Calculated properties

(101) surface of non-polar orthorhombic (Pbcn) HfO2, with water at a chemical potential of -1.0 eV from a free molecule's energy at 0 K, lowest termination found
functional: r2SCAN+rVV10
remark: this method missed its lab check
surface energy: 1.11 J/m²